Simulation summary

[r2SCAN] tetragonal Ba₂S₃ in No. 109, (110)-oriented surface, 4.2 Å thick: electron affinity χ = 2.15 eV
[r²SCAN+rVV10] WMoSTe3 in Cm, sheet, 3 layers (remark: doubtful): electron affinity χ = 4.80 eV
[PBE] monoclinic PtSn₂S₃Se₃ in No. 8, freestanding sheet, 2-layer (remark: doubtful): electron affinity χ = 4.92 eV
[PBEsol] β-NaS, (11-20)-oriented surface, 11.2 Å thick: electron affinity χ = 2.92 eV